Calculated properties

Calculations on Ru3Pd2Ge2Si3 (space group Cmmm) with r2SCAN+D3(BJ) yield an enthalpy of formation of -0.3 eV/atom.
With PBE, we obtain for cubic ordered In0.75Ga0.25Sb (space group P-43m, No. 215) an enthalpy of formation of -0.1 eV/atom.